According to DFT-HSE06, the $\mathrm{Ge_{Al}}$–$\mathrm{Ti_{Al}}$ center in wurtzite aluminum nitride in P6$_3$mc (charge +1, spin 1/2, about Cs symmetry, nucleus: N with 3 Al at 1.87 to 1.90 Å and 1 Ti at 1.95 Å, 1.95 Å from the atom with the most spin, mean of 2 alike) has an isotropic ¹⁴N hyperfine coupling a of -2.73 MHz, an axial ¹⁴N hyperfine coupling b (A∥ = a + 2b) of 0.44 MHz, a quadrupole coupling eQVzz/h of ¹⁴N of -0.89 MHz, a field-gradient asymmetry η of 0.27, a net spin on the atom (in its Voronoi cell) of 0.001 electrons and a net s spin on the atom (in its PAW sphere) of -0.001 electrons.